First-principles data

MgB2GeO6 in R-3 by DFT-LDA → volume 8 Å³/atom
InAlGa2O6 in Cm, monoclinic by DFT-LDA (remark: doubtful: it includes the strain energy of another functional's geometry) → energy of formation -2.3 eV/atom
Sn4STe3 in R-3m by DFT-LDA → volume 28 Å³/atom
BeCdSe2 in Cm, monoclinic, under an applied pressure of 1.5 GPa by r2SCAN meta-GGA → longest distance from Cd to its first shell of neighbours 2.625 Å, change in volume -2.271 %
A15 Cr3Ge by r2SCAN meta-GGA → density of states within about 0.2 eV of the Fermi level 0.737 states/eV per atom
BaHfP2O8 in P-3m1 by GGA-PBEsol (remark: without LO-TO splitting) → top optical phonon 1177 cm-1
Al3PSb2 in P3m1 by r²SCAN+D3(BJ)-ATM → volume 26 Å³/atom
Li2Mg2TlGaO6 in C2, monoclinic, -0.75% (001) biaxial strain by r2SCAN meta-GGA → static permittivity 19